| Crystal | Symmetry | Case | Functional | Remark | Average electron effective mass [m0] |
|---|---|---|---|---|---|
| InCu2ScO4 | C2/m | +3% uniaxial deformation along [001] | DFT-PBEsol | - | 0.52 |
| Zn4HgS5 | R3m | [0001], [11-20] shear strain component = +2.4% | DFT-PBEsol | - | 0.13 |
| MnCdTe2 | Cm | [100], [010] shear strain component = +1.5% | DFT-PBEsol | doubtful | 1.21 |
| SnHfSr2O6 | P4/mmm | - | DFT-r2SCAN | - | 0.33 |